## bare a-Al2O3, reaction Al* + HfCl4(g) → [1 Hf in Al's place, with 1 Cl adsorbed]* + AlCl3(g) at a top Al atom (originally bonded to 3 O), lateral cell area of 1.11 nm²
r2SCAN+rVV10 results
remark: not checked against measurements; one patch of a glass that a learned potential made
reaction energy ΔE of the surface conversion: -0.07 eV